DFT results

- orthorhombic CoPd (Cmmm): r²SCAN density ρ 10.4 g/cm^3
- triclinic CaSn₄Se₆ (P1): r2SCAN+rVV10 density ρ 5.24 g/cm^3
- tetragonal La₂Pd₄PtSn₃ (P4̄m2): r²SCAN density ρ 9.50 g/cm^3
- orthorhombic ordered Ba₀.₁₂₅Ca₀.₈₇₅ (Immm): r²SCAN density ρ 1.87 g/cm^3
- monoclinic Fe₂VSe₄ (Cm): r2SCAN+rVV10 density ρ 5.38 g/cm^3
- trigonal AgScMo₂O₈ (P3̄m1): r²SCAN density ρ 4.20 g/cm^3
- orthorhombic Sr₆RhZn (Amm2): r²SCAN density ρ 3.25 g/cm^3
- cubic Ca (Im3̄m): r²SCAN (remark: elastically unstable) density ρ 1.54 g/cm^3; vs experimental value: density 1.487 g/cm³ (bcc, 773 K)
- monoclinic GaCrF₅ (C2/c): r2SCAN+U density ρ 4.02 g/cm^3
- cubic ZrTe₃O₈ (Ia3̄): r²SCAN density ρ 5.41 g/cm^3
- Ba2SnTeSe5 (Cmc21): r2SCAN+rVV10 density ρ 5.43 g/cm^3
- monoclinic Sr₃Au₂P₄ (C2/m): r²SCAN (remark: elastically unstable) density ρ 6.37 g/cm^3
- orthorhombic Co₅Ge₃ (Cmmm): r²SCAN density ρ 9.22 g/cm^3
- Ba2In3GaAl4 (P-4m2): r²SCAN density ρ 5.13 g/cm^3
- monoclinic YAg₂ScS₄ (P2/m): r²SCAN (remark: elastically unstable) density ρ 4.84 g/cm^3
- orthorhombic Mg₂Co₃Ga₄ (Fmmm): r²SCAN (remark: elastically unstable) density ρ 6.31 g/cm^3
- monoclinic Pt₃AgP (C2/m): r²SCAN density ρ 14.4 g/cm^3
- orthorhombic TiRhGe (Ima2): r²SCAN density ρ 8.28 g/cm^3
- monoclinic K₃Fe₅(PO₄)₆ (C2/c): r2SCAN+U density ρ 2.96 g/cm^3
- tetragonal Sr₂Pt₄SnAs₃ (P4̄m2): r²SCAN density ρ 10.4 g/cm^3
- orthorhombic Nb₃O₇F (Cmmm): r²SCAN density ρ 5.12 g/cm^3; vs experimental value: density 4.37 g/cm³ (orthorhombic, calculated from X-ray cell)
- orthorhombic V₃AlC (Cmcm): r²SCAN density ρ 5.23 g/cm^3
- Ca2Pt4InSn3 (P-4m2): r²SCAN density ρ 9.94 g/cm^3
- HfV4W (F-43m): r²SCAN density ρ 10.4 g/cm^3
- tetragonal Ag₅CoF₈ (I4̄): r2SCAN+U density ρ 6.82 g/cm^3
- monoclinic Tl₂Ti₄O₉ (C2/m): r²SCAN density ρ 5.88 g/cm^3
- monoclinic CaLaTi₂O₆ (P2): r2SCAN+U density ρ 5.17 g/cm^3
- monoclinic CaV₂O₂F₈ (C2/m): r2SCAN+rVV10 density ρ 3.09 g/cm^3
- monoclinic CuSnF₅ (C2/c): r²SCAN density ρ 4.45 g/cm^3
- tetragonal UNI (P4/nmm): r2SCAN+rVV10 density ρ 8.74 g/cm^3
- monoclinic MgCoMn₃O₈ (C2/m): r2SCAN+U density ρ 4.45 g/cm^3
- CaIn6Sn5 (Immm): r²SCAN density ρ 6.82 g/cm^3